With PET-OMat-S (machine-learned potential), we obtain for Cr4WNb (Pmma) an E_form of 0.0 eV atom⁻¹.

With DFT (PBEsol), we obtain for ScLiRb2H6 (Fm-3m) an E_form of -0.3 eV atom⁻¹.

With rMS-RPBEl, we obtain for Ga3Cu4MgCa2 (P-4m2) (remark: doubtful: it includes the strain energy of another functional's geometry) an E_form of -0.3 eV atom⁻¹.

Calculations on Ga2Ir2Fe2TiZr (P-4m2) with DFT (PBEsol) yield an E_form of -0.6 eV atom⁻¹.

Calculations on Mo4W4Nb3Ta3 (Amm2) (Amm2 atomic arrangement with 33% mixed pairs) with hybrid DFT (HSE06) (remark: doubtful: it includes the strain energy of another functional's geometry) yield an E_form of -0.1 eV atom⁻¹.

Calculations on boron monoselenide (BSe) (P63/mmc) with RPA@r²SCAN yield an E_form of 1.0 eV atom⁻¹.

With PET-MAD-S 1.6 (machine-learned potential), we obtain for SnRaLiNaSe4 (I-4) an E_form of -1.3 eV atom⁻¹.

With rev-vdW-DF2, we obtain for Hf7Ta (I4/mmm) (remark: doubtful: it includes the strain energy of another functional's geometry) an E_form of 0.2 eV atom⁻¹.

With rMS-RPBEl, we obtain for In5P4Sb (R3m) (remark: doubtful: it includes the strain energy of another functional's geometry) an E_form of -0.2 eV atom⁻¹.

With r²SCAN+rVV10, we obtain for Pt4ZrSTe9 (Cm) an E_form of -0.6 eV atom⁻¹.

Calculations on Ga4AlN2As3 (R3m) with r²SCAN+D4 yield an E_form of -0.3 eV atom⁻¹.

Calculations on MgZnPt3Si (R3m) with r²SCAN+D3(BJ) yield an E_form of -0.7 eV atom⁻¹.

Calculations on AlYI (P-3m1) with HSE06+D3(BJ) (remark: doubtful: it includes the strain energy of another functional's geometry) yield an E_form of -1.2 eV atom⁻¹.

Calculations on AuInTe2 (I-42d) with r²SCAN+D3(BJ)-ATM yield an E_form of -0.3 eV atom⁻¹.

Calculations on Nb2Mn4GeSi (P4/mmm) with hybrid DFT (HSE06) yield an E_form of 0.6 eV atom⁻¹.

Calculations on Sn3Ag2Ni2 (Amm2) with vdW-DF2 yield an E_form of 0.2 eV atom⁻¹.